Task: estimate the r2SCAN ΔSCF result for a defect pair of a substitutional C dopant and a Cl interstitial defect (C(Si)–Clᵢ) in Si (charge +1, atom: Si with 1 C at 1.93 Å, 1 Cl at 2.13 Å and 2 Si at 2.38 to 2.45 Å, 1.9 Å from the defect) (remark: such values missed their lab check; one k-point can split like atoms by about 0.3 eV; the frozen core may make Si's shifts 10 to 20% too large).
Answer: Si 2p XPS chemical shift relative to the defect-free host 1.67 eV, initial-state Si 2p binding-energy shift with respect to the pristine crystal 1.63 eV and final-state contribution to the Si 2p core-level shift relative to the perfect crystal 0.04 eV

Q: What does r2SCAN ΔSCF on HSE06 geometries give for a Si atom (bonded to 1 H at 1.70 Å and 4 Si at 2.32 to 2.46 Å; bonded to the added H; 7.9 Å into the Si from the interface) at interstitial H (charge -1; 9.0 Å into the Si from the interface) in a stack of Si(001)–SiO₂ interface subjected to a biaxial compression of 1.5% (remark: atoms' shifts narrowly missed their lab check; one small model of the interface; the frozen core made Si's shifts 12% too large in test molecules)?
A: The ΔEB(Si 2p) relative to the same atom in the defect-free system is -0.43 eV.

Q: What does PBEsol ΔSCF on HSE06 geometries give for a Si atom (bonded to 1 F at 1.59 Å and 3 C at 1.84 to 1.89 Å; bonded to the added F; 0.4 Å into the 4H-SiC from the interface) at a Si dangling bond (backed by three C) with added F (charge 0; 0.3 Å into the amorphous SiO2 from the interface) in a stack of SiO₂/4H-SiC(11̄00) interface (remark: atoms' shifts narrowly missed their lab check; one small model of the interface; the frozen core made Si's shifts 12% too large in test molecules)?
A: The ΔEB(Si 2p) relative to the same atom in the defect-free system is 0.86 eV, the initial-state term of ΔEB(Si 2p) relative to the same atom in the defect-free model is 0.70 eV and the final-state relaxation contribution to the Si 2p BE shift vs. the same atom with no defect is 0.16 eV.